DFT results

DFT-PBEsol predicts that Cs2AgSbCl6 double perovskite (Fm-3m) (+3% biaxial strain in the (001) plane, other dimensions held) has a static permittivity of 19.2. PBE0@PBE gives Al₃As₂Sb (P3m1) a theoretical smallest direct gap of 1.940 eV. PW91 gives Co₃PtGeSi₃ (R3) (remark: doubtful: it includes the strain energy of another functional's geometry) an energy of formation of -0.35 eV per atom. PBE+D3(BJ) predicts that CdI2-type nickel ditelluride (uniaxial [0001] strain of -2%) has a density of states within about 0.2 eV of the Fermi level of 0.516 states/eV per atom, a mean Fermi velocity of 6.080 10⁵ m/s, an energy relative to the unstrained cell of 2.190 meV/atom and a uniaxial stress, positive in tension of -1.407 GPa. DFT-r2SCAN predicts that Mg3ZnO4 (Pm-3m) has a theoretical band gap of 2.83 eV. DFT-PBE predicts that Nd₃CoGe₂ (Pnma) has an energy of formation of -0.66 eV per atom. HSE06@PBE gives Li8ZrO6 (R-3) (at 9 GPa) a theoretical smallest direct gap of 7.432 eV. DFT-PBEsol predicts that HfTi₄N₅ (R3̄m) (under biaxial strain of -1% in the (0001) plane) has a strain normal to the (0001) plane of 0.787 %.